* BiSbTe3, sheet: LAK (remark: doubtful) electron affinity 4.16 eV
* tantalum niobium vanadium nitride (TaNbVN3) [P3m1], under uniaxial strain of +3% in the [0001] direction: LDA (remark: doubtful) density of states within about 0.2 eV of the Fermi level 0.095 states/eV per atom
* Ag5AuSn2 intermetallic [Pmm2], in the Ag5CuSn2 lattice: r²SCAN density of states within about 0.2 eV of the Fermi level 0.274 states/eV per atom
* CrGa4 intermetallic [Im-3m]: PBEsol volume 17.5 Å³/atom
* WSiC2 [P3m1]: PBE formation energy 0.23 eV/atom
* iridium platinum nickel silicide (Ir2PtNiSi4) [Pm]: PBE density of states within about 0.2 eV of the Fermi level 0.185 states/eV per atom
* tin tungsten oxide (SnWO5) [Pmn2_1]: PBEsol hole mass (harmonic mean over directions) 2.509 m_e
* chromium cobalt silicide (CrCoSi) [Pnma]: PBE largest spin moment on one atom 2.250 μB
* AlIn2P2As [P3m1]: PBE elastic constant C13 33.04 GPa, elastic constant C33 123.2 GPa, elastic constant C44 29.30 GPa
* manganese molybdenum oxide (Mn6MoO12) [R-3]: r²SCAN largest spin moment on one atom 3.840 μB
* lead magnesium sulfide (PbMgS2) [R3m]: LDA volume 27.5 Å³/atom
* titanium vanadium niobium oxide (TiV2NbO8) [Cmmm], (100) in-plane biaxial strain of +1.2%: PBEsol volume 10.6 Å³/atom
* Nb3Al5 intermetallic [Pmmm]: PET-OMat-S (machine-learned potential) volume 16.5 Å³/atom
* PbBaN2C2S2Cl2 [Pm], under uniaxial strain of -1.6% in the [010] direction: LDA (remark: doubtful) hole mass (harmonic mean over directions) 0.947 m_e
* lithium silver chloride (Li4AgCl5) [I4/mmm]: PET-MAD-S 1.6 (machine-learned potential) formation energy -1.78 eV/atom
* As2AlB3N6 [P3m1], at p = 4 GPa: PBEsol+D3(BJ) density of states within about 0.4 eV of the Fermi level 0.188 states/eV per atom